In randomly substituted for Si in orthorhombic titanium disilicide (Fddd, #70) (2.9 defects per 100 lattice sites, i.e. 4% of the Si sublattice) was studied in PBEsol, where its g(E_F), electronic density of states per atom at the Fermi level equals 0.40 states/(eV atom).

Within r2SCAN on PBEsol geometries, Cl randomly substituted for Al in tetragonal titanium trialuminide (I4/mmm, #139) (D0₂₂-type, defect concentration 8% on the aluminum sublattice, 6.2 per 100 sites overall) is found to have a g(E_F), electronic density of states per atom at the Fermi level of 0.40 states/(eV atom).

Zr randomly substituted for Si in tetragonal dizirconium silicide (I4/mcm, #140) (6.2 defects per 100 lattice sites, i.e. 19% of the Si sublattice) was studied in PBEsol, where its g(E_F), electronic density of states per atom at the Fermi level equals 0.69 states/(eV atom).

Ta randomly substituted for Cu in cubic copper (Fm-3m, #225) (N_defects/N_sites = 2.9/100) was studied in LDA on PBEsol geometries, where its g(E_F), electronic density of states per atom at the Fermi level equals 0.34 states/(eV atom).

Within PBEsol, Sn randomly substituted for Ta in cubic tantalum (Im-3m, #229) (N_defects/N_sites = 12.0/100) is found to have a g(E_F), electronic density of states per atom at the Fermi level of 0.96 states/(eV atom).

Sb randomly substituted for Ru in hexagonal ruthenium (P63/mmc, #194) (N_defects/N_sites = 3.1/100) was studied in LDA on PBEsol geometries, where its g(E_F), electronic density of states per atom at the Fermi level equals 0.80 states/(eV atom).

Within RPBE on rescaled r2SCAN geometries, an unsupported 2.95-nm-thick nanosheet with (001) faces, made of tetragonal niobium arsenide (I41md, #109) (asymmetric slab of 20 atomic layers, ordered N adlayer (8.3 atoms/nm²) on the Nb-terminated top surface) is found to have a N(E_F) per atom of the conductor of 0.254 states/(eV atom).

Within LDA on PBEsol geometries, Zn randomly substituted for Ru in cubic ruthenium aluminide (Pm-3m, #221) (11.8 defects per 100 lattice sites, i.e. 24% of the Ru sublattice) is found to have a g(E_F), electronic density of states per atom at the Fermi level of 0.30 states/(eV atom).

Within RPBE on rescaled r2SCAN geometries, a free-standing [110] NW (diameter 0.96 nm) of tetragonal zirconium trialuminide (I4/mmm, #139) (D0_23, 24-atom axial repeat (Al18Zr6)) (remark: functionals differ widely on its moments) is found to have a g(E_F), electronic density of states per atom at the Fermi level of 0.888 states/(eV atom).

B randomly substituted for Al in cubic nickel monoaluminide (Pm-3m, #221) (2.8 defects per 100 lattice sites, i.e. 6% of the Al sublattice) was studied in r2SCAN on PBEsol geometries (remark: many defects may have changed form on relaxing), where its g(E_F), electronic density of states per atom at the Fermi level equals 0.37 states/(eV atom).

Within PBEsol, non-crystalline CoSi (quenched from the melt, started from a ferromagnetic spin configuration) (remark: a learned potential made the glass) is found to have an electronic DOS N(ε_F) per atom of 0.56 states/(eV atom) and an energy above the P213 crystal of 0.273 eV/atom.

Cu randomly substituted for Zr in cubic zirconium nitride (Fm-3m, #225) (12.0 defects per 100 lattice sites, i.e. 24% of the Zr sublattice) was studied in r2SCAN on PBEsol geometries (remark: the lattice partly rebuilt itself on relaxing; not fully relaxed), where its g(E_F), electronic density of states per atom at the Fermi level equals 0.16 states/(eV atom).

Within LDA on PBEsol geometries, randomly placed W atoms on Ni sites in NiSi2 (Fm-3m) (2.9 per 100 lattice sites, or 9% of the Ni sites) is found to have a g(E_F), electronic density of states per atom at the Fermi level of 0.28 states/(eV atom).

A free-standing [0001] NW (diameter 0.97 nm) of trigonal Pd2Al3 (P-3m1, #164) (modeled as a periodic Al14Pd10 cell of 24 atoms) was studied in PBEsol + non-self-consistent spin-orbit coupling on rescaled r2SCAN geometries, where its g(E_F), electronic density of states per atom at the Fermi level equals 0.467 states/(eV atom).

Within PBEsol, Ni randomly substituted for Mo in cubic molybdenum (Im-3m, #229) (N_defects/N_sites = 12.0/100) is found to have a g(E_F), electronic density of states per atom at the Fermi level of 0.80 states/(eV atom).

A free-standing 1.7 nm thick (10-10) film of Co (P63/mmc) (16 atomic layers, both faces Co-terminated and cut 0.71 Å above the next layer) was studied in r2SCAN on rescaled PBEsol geometries, where its g(E_F), electronic density of states per atom at the Fermi level equals 0.812 states/(eV atom).